DFT results

compound; space group; case; method; remark; result
ScZr₂N₃ (scandium zirconium nitride); Immm, No. 71; (103) surface; RPBE; on (103), next to N and Zr; "activation barrier E_a for dissociating gaseous H₂ on the surface, calculated with the RPBE functional 0.767 eV; E_TS for H₂ dissociation in RPBE 0.77 eV; RPBE energy of H₂ fragments coadsorbed on neighboring sites 0.55 eV"
Zr₅CuSb₃ (zirconium copper antimonide); P6₃/mcm, No. 193; (101̄0) surface; RPBE; on (10−10), with the saddle 0.04 eV below the gas; activation barrier E_a for dissociating gaseous H₂ on the surface, calculated with the RPBE functional 0.00 eV
orthorhombic Fe3B; Pnma; (011) surface; RPBE; on (011), nearest to Fe; "activation barrier E_a for dissociating gaseous H₂ on the surface, calculated with the RPBE functional 0.03 eV; E_TS for H₂ dissociation in RPBE 0.03 eV"
ZrGeSi; Cmcm; (021) surface; RPBE; on (021), next to Si and Zr; "activation barrier E_a for dissociating gaseous H₂ on the surface, calculated with the RPBE functional 0.58 eV; E_TS for H₂ dissociation in RPBE 0.58 eV"
Ba12CaAu7; R-3; (11-20) surface; RPBE; on (11−20), next to Au and Ba; "activation barrier E_a for dissociating gaseous H₂ on the surface, calculated with the RPBE functional 0.58 eV; E_TS for H₂ dissociation in RPBE 0.58 eV"
MnP-type NiSi; Pnma, No. 62; (111) surface; RPBE; on (111), with the saddle 0.12 eV below the gas; activation barrier E_a for dissociating gaseous H₂ on the surface, calculated with the RPBE functional 0.00 eV
Ca₂CoRu₃B₄ (calcium cobalt ruthenium boride); P4̄m2, No. 115; (001) surface; RPBE; on the second side of (001), next to B and Ca; "activation barrier E_a for dissociating gaseous H₂ on the surface, calculated with the RPBE functional 0.73 eV; E_TS for H₂ dissociation in RPBE 0.73 eV; RPBE energy of H₂ fragments coadsorbed on neighboring sites 0.38 eV"
GaSb (gallium antimonide); -; (110) surface; RPBE; on (110), next to Ga and Sb; "activation barrier E_a for dissociating gaseous H₂ on the surface, calculated with the RPBE functional 1.20 eV; E_TS for H₂ dissociation in RPBE 1.20 eV; RPBE energy of H₂ fragments coadsorbed on neighboring sites 0.36 eV"
Co2Si-type Sr₂Ge; -; (001) surface; RPBE; on (001), nearest to Ge and Sr; "activation barrier E_a for dissociating gaseous H₂ on the surface, calculated with the RPBE functional 0.284 eV; E_TS for H₂ dissociation in RPBE 0.28 eV"
ZrGa₄C₄ (zirconium gallium carbide); P3̄m1, No. 164; (0001) surface; RPBE; on the Ga side of (0001), next to C and Ga; "activation barrier E_a for dissociating gaseous H₂ on the surface, calculated with the RPBE functional 1.352 eV; E_TS for H₂ dissociation in RPBE 1.35 eV; RPBE energy of H₂ fragments coadsorbed on neighboring sites 0.37 eV"
Mg3Ag2; I4/mmm; (001) surface; RPBE; on (001), next to Mg; "activation barrier E_a for dissociating gaseous H₂ on the surface, calculated with the RPBE functional 1.18 eV; E_TS for H₂ dissociation in RPBE 1.18 eV; RPBE energy of H₂ fragments coadsorbed on neighboring sites 0.18 eV"
Sc₅HfN₆ (scandium hafnium nitride); C2/m, No. 12; (131) surface; RPBE; on (131), next to N and Sc; "activation barrier E_a for dissociating gaseous H₂ on the surface, calculated with the RPBE functional 0.704 eV; E_TS for H₂ dissociation in RPBE 0.70 eV; RPBE energy of H₂ fragments coadsorbed on neighboring sites 0.56 eV"